## C3Si (space group P3m1)
PET-OMat-S (machine-learned potential) results
lowest zone-centre optic mode frequency (negative when imaginary): 327.7 cm⁻¹

## cubic lanthanum aluminate (space group Pm-3m), (111) biaxial strain, ε = -1%
PET-OMat-S (machine-learned potential) results
lowest zone-centre optic mode frequency (negative when imaginary): 136.0 cm⁻¹

## MgZn3Se4 (space group P3m1)
r2SCAN+D3(BJ)-ATM results
lowest zone-centre optic mode frequency (negative when imaginary): 39.83 cm⁻¹
relative permittivity εr (electronic contribution, averaged over directions): 5.774
static refractive index n(0) averaged over directions: 2.403

## tetragonal zirconia, (110) biaxial strain, ε = -1.2%
PBE results
lowest zone-centre optic mode frequency (negative when imaginary): 92.92 cm⁻¹
relative permittivity εr (electronic contribution, averaged over directions): 5.516
static refractive index n(0) averaged over directions: 2.349
measured: ZrO2 (tetragonal, P42/nmc): refractive index = 2.05 (film, visible region, approximate); unstrained ZrO2 (tetragonal, P42/nmc): electronic permittivity = 4.9 (average over directions)